Calculated properties

Compound  Symmetry  Functional  Remark  Net magnetic moment [μB/atom]
Sr$_{2}$CrTaO$_{6}$  I4/m, no. 87  HSE06  not the ground state  0.3